Task: estimate the HSE06+D3 result for Al$_{3}$GaSe$_{2}$S$_{2}$ (Pm).
Answer: computed band gap 2.08 eV

Task: estimate the r2SCAN result for rock-salt SrO (Fm-3m) (+2.4% biaxial strain in the (110) plane).
Answer: energy difference ΔE with respect to the unstrained lattice 11.07 meV/atom and average in-plane stress (tensile positive) 4.313 GPa

Task: estimate the HSE06 result for Pb$_{4}$Se$_{2}$STe (Pm).
Answer: computed band gap 1.29 eV

Q: What does HSE06 give for InScAu$_{2}$Si$_{2}$ (P$\bar{6}$m2)?
A: The lowest zone-center optical phonon frequency (negative if imaginary) is 74.59 cm^-1.